First-principles data

SnHI3⁻(g) → SnI3⁻(g) + H(g) by ωB97M-V//ωB97X-D3(BJ) (remark: not checked against measurements) => fragmentation energy at 0 K 1.04 eV
bare W(110), reaction [C8H20NSi]* + HfCp(NMe2)3 → NMe2* + [C8H20NSi]Hf(C5H5)(NMe2)2* (HfCp(NMe2)3 = (cyclopentadienyl)tris(dimethylamido)hafnium) at a full inhibitor layer of butyl(dimethylamino)dimethylsilane (bound by SiMe2(nBu)(NMe2) → SiC8H20N* + ½ H2; 2.0 per nm²), 1.48 nm² cell, gas at 10 Pa by transition-state theory on rev-vdW-DF2//r2SCAN+rVV10 (remark: not checked against measurements; a structure isn't fully relaxed; from a constrained structure, not a true saddle; with estimated vibrations) => log10(k/s⁻¹) from the adsorbed state at 250 °C -36.2
CH2C(O)CHCCH adsorbed on the Al/Ir termination of IrAl(110) by rev-vdW-DF2 => shortest interfacial C–Ir bond, adsorbate C to surface Ir 2.08 Å, shortest interfacial C–Al bond, adsorbate C to surface Al 2.24 Å, shortest interfacial O–Al bond, adsorbate O to surface Al 1.85 Å, largest C-C bond length inside the adsorbate 1.48 Å, C-O bond length of the adsorbed species 1.32 Å
intermetallic CuAl2 (I4/mcm), N_i defect, under 1 bar of N2, if no compound forms by PBEsol on rescaled r2SCAN geometries (remark: not checked against measurements; beyond the dilute limit, so only a formal value) => common logarithm of the equilibrium N-to-host atom ratio in solid solution at 100 °C 12.2, common logarithm of the equilibrium N-to-host atom ratio in solid solution at 400 °C 4.5, common logarithm of the equilibrium N-to-host atom ratio in solid solution at 800 °C 1.0
GeSbZr (P4/nmm), r2SCAN structure by LAK => (ρ₀λ)_a, constant mean free path 13.8 ×10⁻¹⁶ Ω m², ρ₀λ product along c (constant mean free path approximation) 61.5 ×10⁻¹⁶ Ω m², ρλ (constant λ, from direction-averaged σ) 18.6 ×10⁻¹⁶ Ω m²
Hf0.5Zr0.5O2, tetragonal, S.G. P42/nmc, cation sites 12.5% Gd and 12.5% Nb, stress-free, one quasi-random Hf12Zr12Gd4Nb4O64 cell by r2SCAN+rVV10 (remark: not checked against measurements) => bulk modulus (Voigt–Reuss–Hill average) 198 GPa, polycrystalline shear modulus in the Hill approximation 59 GPa
alpha-GeSe, C_Se defect by DD-RSH-CAM (remark: may be too deep; a charge may not be stable; a less sure level) => (-1/0) thermodynamic transition level above the valence band edge 0.14 eV, (-1/0) thermodynamic transition level below the conduction band edge 1.16 eV
amorphous SiO2 with 4.1 OH per nm², reaction O-H* + SiH2(NEt2)2 → O-SiH2(NEt2)* + HNEt2 (first ligand exchange), 1.45 nm² cell by rev-vdW-DF2//r2SCAN+rVV10 (remark: not checked against measurements; one patch of a glass that a learned potential made; the by-product is still bonded) => ΔE_rxn from the separated reactants to the adsorbed products, prior to desorption -1.05 eV, desorption energy of the gas-phase product -0.05 eV
Al substitution for Si at the (011) TB in MnP-type NiSi, one solute atom per 0.66 nm² by DFT (r2SCAN) (remark: not checked against measurements) => solute segregation energy to the energetically preferred site from a substitutional site in bulk NiSi (negative if bound) 0.07 eV
clean AlN(000-1)-2×2 with Al adatoms, reaction Ga(CH3)3(g) → Ga(CH3)2* + CH3* (dissociative adsorption; Ga(CH3)2 goes to the N rest atom and CH3 to the Al adatom) at an adatom and the nearest rest atom (bare Al and bare N), 1.00 nm² cell by r2SCAN+rVV10 => QTAIM (Bader) charge of the reacting N atom at the transition state -2.30 e, QTAIM (Bader) charge of the reacting Al atom at the transition state 2.45 e, QTAIM (Bader) charge of the reacting Ga atom at the transition state 1.46 e, QTAIM (Bader) charge of the reacting C atom at the transition state -0.62 e
rutile GeO2 (P42/mnm), C on Ge's site by r2SCAN with HSE06 band edges (remark: a charge may not be stable; an unsure finite-size correction; the host's gap may be too narrow; the carriers probably lie mostly on the host's atoms) => (+3/+4) thermodynamic transition level above the valence band edge 0.13 eV, (+3/+4) thermodynamic transition level below the conduction band edge 3.62 eV
EtOH adsorbed on TiN(111), with a full layer of O in the places of the next N, coverage 1.08 per nm², intact by r2SCAN+rVV10 (remark: an idealized termination) => closest bonding distance of adsorbate O to surface Ti 2.18 Å, largest Δd(C-O) on adsorption 0.026 Å
polycrystalline copper line, fcc, with a 1 nm non-conducting liner, trench twice as deep as wide, 295 K, diffuse walls, grain length three times the conductor's width by LAK + a Boltzmann-Landauer line model (remark: not checked against measurements; some of the line model's inputs missed their lab checks; the grain boundaries' resistance may not be converged; the grain boundaries' resistance may depend on the cell) => per-length wire resistance in a 12 nm wide trench 313 Ω/μm
bare Mo(110) slab, reaction MoCl5 → MoCl4* + Cl* at a full inhibitor layer of butylamine (bound by BuNH2 → C4H10N* + ½ H2; 5.9 per nm²), less one molecule per cell,, 1.54 nm² cell by optB88-vdW//r2SCAN+rVV10 (remark: not checked against measurements; the top may be a constrained point on the way into the layer) => E_TS relative to the separated reactants -1.10 eV
Sc substituting for Al paired with O substituting for N at the 180° domain wall on (10-10) in wurtzite AlN, the zigzag inversion boundary IDB*, charge +1, defect at (0.333, 0.667, 0) and (0.667, 0.333, 0) of the non-polar parent's cell, one defect per 93 Å² of wall, wall moving held flat by PBEsol on r2SCAN+rVV10 geometries (remark: not checked against measurements; uncorrected for its images' field, which can attract the wall) => energy barrier for the DW to step through the point defect, easy direction of motion 2.307 eV, barrier to the wall stepping through the defect in the less favorable direction 2.322 eV, overall activation energy for the domain wall to cross the defect, easier direction 2.982 eV, overall DW propagation barrier across the defect site (harder direction) 3.040 eV
the second transition state in the aqueous cleavage of the Si-Ge bond of Si(GeH3)2(OH)-GeH3 (a cluster model of SiGe) by HF, 3 further explicit waters, etchant at 1 mol/L, associative path; at this point: Si-Ge breaks by B3LYP-D4/C-PCM => length of the Si–Ge bond to the leaving group 3.559 Å, modulus of the imaginary frequency ω_i 44 cm^-1
WCl* dissociation to W* and Cl* on the Si-terminated (112) surface of tetragonal WSi2 by rev-vdW-DF2 (remark: this method puts whole depositions too far uphill) => Δ_rE for separately adsorbed species 0.96 eV
reaction of F⁻ with the Ge(GeH3)(OH)2–H cluster model of Ge that breaks the Ge–H bond in water, 3 further explicit waters, etchant at 1 mol/L, associative path by PBE0-D3(BJ)/SMD//B3LYP-D4 (remark: this method missed its lab check) => ΔG(separated reactants → product complex) at 25 °C 21.9 kJ mol⁻¹
the reaction CH2CH* → CH2C* + H* on Si-terminated TaSi2(10-12) by harmonic transition-state theory on r2SCAN+rVV10//rev-vdW-DF2 (remark: the same calculation in rev-vdW-DF2 missed its lab check on barriers) => log10 of the forward rate coefficient in s⁻¹ at 200 °C 3.8, log10 of the forward rate coefficient in s⁻¹ at 300 °C 5.4, log10 of the forward rate coefficient in s⁻¹ at 400 °C 6.6, log₁₀(k_−1/s⁻¹), reverse step, per site with θ = 1 for each reacting adsorbate, T = 300 °C 4.4
gaseous MoCl3Br2, name: dibromotrichloromolybdenum by ωB97M-V without VV10//ωB97X-D3(BJ) (remark: not checked against measurements) => mean static electronic polarizability ⟨α⟩ 20.5 Å³
low-density non-crystalline InGaZnO4 (mass density 5.24 g/cm³), Zn atom (bonded to 4 O; 2.14 Å from the defect) at an O vacancy (charge 0; the missing O was bonded to 2 In and 2 Zn; nearest metals In at 1.7 Å, Zn at 1.9 Å, In at 2.1 Å, Zn at 2.1 Å and Ga at 3.4 Å) by DFT (r2SCAN) (remark: not checked against measurements; a learned potential made the glass; with the core hole its sign may differ) => initial-state Zn 1s core-level binding energy shift relative to the Zn average in the defect-free film 0.34 eV, initial-state chemical shift of the Zn 1s XPS binding energy from the same atom's defect-free value 0.41 eV
a-In–Ga–Zn–O with cation ratio In:Ga:Zn = 1:1:2, O atom (bonded to 2 In and 1 Ga; 3.72 Å from the defect) at interstitial H (charge -1; as a hydroxyl; nearest metals Zn at 2.3 Å, Zn at 2.4 Å, In at 2.5 Å, Ga at 2.6 Å and Ga at 2.8 Å) by LAK on r2SCAN geometries (remark: such values missed their lab check; a learned potential made the glass; it may ionize in a larger cell; metals trap two of the electrons, and in HSE06 such forms are almost never as stable as charge +1) => electric quadrupole coupling constant C_Q of the O-17 nucleus 4.79 MHz
gas-phase reaction CH2C(NH2)NH2 → CH2C(NH)NH2 + H by ωB97M-V//PBE0-D3(BJ) => reaction enthalpy Δ_rH at T = 298 K 361.5 kJ mol⁻¹
OSG network (SiCOH) of composition Si30C10O55H30 with a third as many CH3 groups as silicon atoms, one CO molecule by r2SCAN+rVV10 (remark: not checked against measurements; the glass is a bond-switching model; in some cells a lower site may be missing) => incorporation energy at the lowest-energy site (relative to the isolated gas species, negative if bound, median of 5 supercells) -0.26 eV, ZPE-corrected solution energy at the most stable site (relative to the free gas, negative if bound, median of 5 cells) -0.24 eV